Task: estimate the DFT-r2SCAN result for the (001) face of Ti4VC5 (I4/mmm).
Answer: adsorption energy of intact H2O (r²SCAN) -0.55 eV

Task: estimate the DFT-r2SCAN result for the (201) face of Sm2Cu2Tl (P4/mbm).
Answer: adsorption energy of intact H2O (r²SCAN) -0.90 eV

Task: estimate the DFT-r2SCAN result for the (010) surface of La3Ru8B6 (Fmmm).
Answer: adsorption energy of intact H2O (r²SCAN) -0.95 eV

Task: estimate the DFT-r2SCAN result for the (121) face of Tm3Pd4Ge4 (Immm).
Answer: adsorption energy of intact H2O (r²SCAN) -1.11 eV